Calculated properties

When the asymmetrical tilt boundary (1̄ 7 6̄)/(2̄ 3 1̄) in face-centered cubic iridium, tilt axis [111], misorientation 33.3° is calculated with PBEsol + Landauer transport (remark: the same calculation in r2SCAN missed its lab check; may not be converged), the specific resistance (resistance × area) is 0.700 fΩ m², the 1 − T̄ for electrons incident from the (1̄ 7 6̄) grain (T̄ = mean transmission probability) is 58.4 %, the 1 − T̄ for electrons incident from the (2̄ 3 1̄) grain (T̄ = mean transmission probability) is 58.7 % and the Landauer–Büttiker conductance per unit area is 0.8364 ×10¹⁵ S/m². We ran LAK + Landauer transport on the asymmetric 22.6° grain boundary (13 -11 3)/(7 13 -9) (Σ13) in bcc Mo (remark: the same calculation in r2SCAN missed its lab check) and found that its specific resistance (resistance × area) is 0.949 fΩ m², its 1 − T̄ for electrons incident from the (13 1̄1 3) grain (T̄ = mean transmission probability) is 51.5 %, its 1 − T̄ for electrons incident from the (7 13 9̄) grain (T̄ = mean transmission probability) is 52.5 % and its Landauer–Büttiker conductance per unit area is 0.5479 ×10¹⁵ S/m². When the Σ3 CSL asymmetric tilt boundary in bcc W (GB planes (774) and (558), rotation axis [11̄0]) is calculated with PBEsol + Landauer transport (remark: the same calculation in r2SCAN missed its lab check), the specific resistance (resistance × area) is 1.41 fΩ m², the 1 − T̄ for electrons incident from the (774) grain (T̄ = mean transmission probability) is 56.3 %, the 1 − T̄ for electrons incident from the (558) grain (T̄ = mean transmission probability) is 56.5 % and the Landauer–Büttiker conductance per unit area is 0.4008 ×10¹⁵ S/m².